Simulation summary

near-interface indium dangling bond (backed by two arsenic atoms and one oxygen atom) in a stack of HfO$_2$ on indium-terminated InAs(001), 0.3 Å into the InAs from interface 1, the upper cation-terminated (001) face of InAs against HfO2, total charge 0, reaction: In• + NH3 → In-NH2 + H | RPBE (remark: one path at one site in one model; the released atom ends up bonded, not free; not checked against measurements) | energy of the transition state relative to the neutral dangling bond alone and NH3 in the gas: 2.62 eV | energy of the final state relative to the neutral dangling bond alone and NH3 in the gas: 1.81 eV
a Ge dangling bond (backed by two Si and one Ge) near the interface of SiO2 on relaxed Si0.5Ge0.5(001), 0.9 Å into the Si0.5Ge0.5 from interface 1, total charge 0, reaction: Ge• + NH3 → Ge-NH2 + H | HISS (remark: one path at one site in one model; the bonds that change differ from those named; the released atom ends up bonded, not free; not checked against measurements) | energy of the transition state relative to the neutral dangling bond alone and NH3 in the gas: 1.24 eV | energy of the final state relative to the neutral dangling bond alone and NH3 in the gas: 1.05 eV